First-principles data

[RPBE on rescaled PBEsol geometries] Rh (Fm-3m), atomic carbon adsorbed on the (111) surface, unreconstructed stepped (332) surface with 12.3 Å wide terraces separated by close-packed, {111}-microfaceted B steps, one C every 8.0 Å along the step direction (remark: the same calculation in r2SCAN+rVV10 missed its lab check; a single point with large forces left, so relaxing it would change the energy): energy gain on moving from the preferred terrace site to the preferred step site (positive if more stable at the step) = 0.26 eV, change in step line energy upon C segregation from the terrace to the step edge = -32 meV/Å, log10 enrichment factor of the preferred step site over the preferred terrace site from dilute-limit Boltzmann statistics at 25 °C = 4.4, log10 enrichment factor of the preferred step site over the preferred terrace site from dilute-limit Boltzmann statistics at 200 °C = 2.7, log10 enrichment factor of the preferred step site over the preferred terrace site from dilute-limit Boltzmann statistics at 400 °C = 1.9
[r2SCAN+rVV10 on rescaled PBEsol geometries] Al (Fm-3m), Si impurity on the (111) surface, unreconstructed stepped (332) surface with 13.1 Å wide terraces separated by close-packed, {111}-microfaceted B steps, one Si every 8.5 Å along the step direction (remark: this method missed its lab check; sensitive to the k-mesh): energy gain on moving from the preferred terrace site to the preferred step site (positive if more stable at the step) = 0.34 eV, change in step line energy upon Si segregation from the terrace to the step edge = -41 meV/Å, log10 enrichment factor of the preferred step site over the preferred terrace site from dilute-limit Boltzmann statistics at 25 °C = 5.8, log10 enrichment factor of the preferred step site over the preferred terrace site from dilute-limit Boltzmann statistics at 200 °C = 3.7, log10 enrichment factor of the preferred step site over the preferred terrace site from dilute-limit Boltzmann statistics at 400 °C = 2.6